Calculated properties

Calculations on Y5Ru4Ni (P4/mmm) with MACE-MPA-0 (machine-learned potential) yield a mean atomic volume of 20 Å^3/atom.
Calculations on a sheet of Bi2Sb2STe5 (P2/m) (1 layer) with rVV10 (remark: doubtful) yield a hole eff. mass (directional harmonic avg.) of 0.568 m0.
Calculations on the Yb$_{2}$OS$_{2}$ (0 1 0) surface (P2$_{1}$/c, no. 14) (13.4 Å film) with HSE06 hybrid DFT (remark: 4f levels left out) yield an EA of 3.0 eV.
Calculations on CsScS2 (R3m) with r2SCAN+rVV10+SOC yield a formation energy from the elements of -2.1 eV atom⁻¹.
Calculations on KAuCdS$_{2}$ (P2/c, no. 13) with r2SCAN+rVV10 yield a mean atomic volume of 25 Å^3/atom.
Calculations on the NbV$_{2}$ (10$\bar{1}$0) surface (P6$_{3}$/mmc, no. 194) (4.4 Å film) with r2SCAN meta-GGA yield an E$_{vac}$ − E$_{F}$ of 4.1 eV.
With GGA-PBEsol, we obtain for ZrTa$_{3}$Al$_{2}$C$_{2}$ (P3m1, no. 156) a stiffness matrix element C33 of 314.9 GPa, a stiffness matrix element C44 of 144.0 GPa, a polycrystalline Poisson's ratio ν (Hill average) of 0.228, an isotropic aggregate V$_{P}$ of 5.908 km/s, a shear sound speed (polycrystalline) of 3.506 km/s and a Debye temperature Θ$_{D}$ from the average sound velocity of 471.6 K.
Calculations on a neutral copper monovacancy in Pt$_{3}$Cu$_{2}$Al$_{10}$ (C2/m, no. 12) (45-atom cell, from the pure elements) with SOGGA (remark: doubtful: it includes the strain energy of another functional's geometry) yield an energy of formation of 1.5 eV.
Calculations on the (100) surface of CaMg2Ir (Cmcm) (10.6 Å film) with r2SCAN meta-GGA yield a γ$_{surf}$ of 1.1 J/m².
With GGA-PBEsol, we obtain for a neutral selenium monovacancy (next to 4 In) in SnGeIn$_{4}$Se$_{8}$ (R3m, no. 160) (28-atom cell, from the pure elements) an energy of formation of 1.4 eV.
Calculations on the ZrTiSb$_{2}$ (1 0 0) surface (P2$_{1}$, no. 4) (11.0 Å film) with GGA-PBEsol yield an electronic density of states near the Fermi level (within about 0.2 eV) of 0.660 states/eV per atom.
Calculations on the Pt$_{3}$AuZn$_{4}$ (1 1 0) surface (P4/mmm, no. 123) (10.1 Å film) with SevenNet-l3i5 (machine-learned potential) yield a γ$_{surf}$ of 1.4 J/m².